DFT results

aminated m-HfO₂(001) surface with bridging NH₂ and bridging OH coverages of 3.8 and 3.8 nm⁻², respectively, surface Hf atom (bonded to 6 O and N, and to F of the adsorbate; 1.5 Å below the adsorbate-free surface's top heavy atom) beside intact adsorbed BF3, coverage 0.95 per nm² | HSE06 ΔSCF on r2SCAN+rVV10 geometries (remark: its lab check passed, but had no case like this; the surface is metastable, as it has a lower form; its calibration, in a metal, may not carry over; less sure for a transition metal in a compound) | Hf 4f7/2 core ionization energy (relative to the vacuum level of the surface with no adsorbate, calibrated using one experimental peak) 21.18 eV